DFT results

Tl2CrTiCl6 (space group C2/m)
functional: r2SCAN
crystal density: 4.61 g cm⁻³
decomposition energy (negative if stable): 2 meV per atom
cohesive energy of the solid: 3.47 eV per atom

triclinic SbAsP<sub>2</sub>Se<sub>6</sub> (space group P1, No. 1)
functional: r²SCAN+rVV10
crystal density: 4.53 g cm⁻³
decomposition energy (negative if stable): 37 meV per atom
cohesive energy of the solid: 3.03 eV per atom

rhombohedral NaBiS<sub>2</sub> (space group R-3m, No. 166)
functional: r2SCAN
crystal density: 5.15 g cm⁻³
decomposition energy (negative if stable): -95 meV per atom
cohesive energy of the solid: 3.20 eV per atom

tetragonal YbMnSb<sub>2</sub> (space group P4/nmm, No. 129)
functional: r2SCAN
crystal density: 7.90 g cm⁻³
decomposition energy (negative if stable): -27 meV per atom
cohesive energy of the solid: 3.29 eV per atom
electronic density of states at the Fermi level N(E<sub>F</sub>): 0.36 per eV per atom

cubic MgS (space group F-43m, No. 216)
functional: r2SCAN
crystal density: 2.06 g cm⁻³
decomposition energy (negative if stable): 31 meV per atom
cohesive energy of the solid: 3.98 eV per atom
experimental value: MgS (Fm-3m): cohesive energy = 739 kJ/mol (heats of formation); MgS (cubic, Fm-3m): density = 2.68 g/cm³ (theoretical density)

orthorhombic K<sub>2</sub>NiAs<sub>2</sub> (space group Cmcm, No. 63), spin polarization neglected
functional: r2SCAN
crystal density: 3.47 g cm⁻³
cohesive energy of the solid: 2.79 eV per atom
electronic density of states at the Fermi level N(E<sub>F</sub>): 0.62 per eV per atom

tetragonal RhIrAl<sub>2</sub> (space group P4/mmm, No. 123)
functional: r2SCAN
crystal density: 10.90 g cm⁻³
decomposition energy (negative if stable): -1 meV per atom
electronic density of states at the Fermi level N(E<sub>F</sub>): 0.26 per eV per atom

β-KTe (space group P63/mmc)
functional: r²SCAN+rVV10
crystal density: 3.41 g cm⁻³
decomposition energy (negative if stable): 17 meV per atom
cohesive energy of the solid: 2.71 eV per atom

tetragonal Li<sub>2</sub>BaSnS<sub>4</sub> (space group I-42m, No. 121)
functional: PBE
crystal density: 3.40 g cm⁻³
cohesive energy of the solid: 3.83 eV per atom
experimental value: density = 3.52 g/cm³ (tetragonal, calculated from X-ray cell)

triclinic Cs<sub>2</sub>BeCrCl<sub>6</sub> (space group P-1, No. 2)
functional: r²SCAN+rVV10
crystal density: 3.26 g cm⁻³
decomposition energy (negative if stable): 11 meV per atom
cohesive energy of the solid: 3.66 eV per atom

NaAg2F3 (space group R-3m)
functional: r2SCAN
crystal density: 6.04 g cm⁻³
decomposition energy (negative if stable): 1 meV per atom
cohesive energy of the solid: 3.33 eV per atom

Sm2Pd2Cd (space group P4/mbm)
functional: r2SCAN
crystal density: 9.10 g cm⁻³
decomposition energy (negative if stable): -15 meV per atom
electronic density of states at the Fermi level N(E<sub>F</sub>): 0.66 per eV per atom